First-principles data

Within r2SCAN+SOC, an As substitutional on Pt in Cu₃Pt in #221 (1 in 8) (remark: doubtful: it includes the strain energy of another functional's geometry) is found to have an energy of substitution of 0.58 eV.
A Mn substitutional on Co in CoO₆Sr₂Ta in #225 (1 in 4) was studied in PBEsol (remark: doubtful), where its energy of substitution equals -1.78 eV.
Within HSE06, a Te substitutional on Br (site 3 of 6) in Br₆GaRb in #1 (1 in 18) (remark: doubtful: it includes the strain energy of another functional's geometry) is found to have an energy of substitution of 2.33 eV.
A Ge substitutional on Ga (site 1 of 2) in Al₃Ga₄P₇ in #44 (1 in 8) was studied in PBEsol+D3(BJ) (remark: doubtful: it includes the strain energy of another functional's geometry), where its energy of substitution equals 1.38 eV.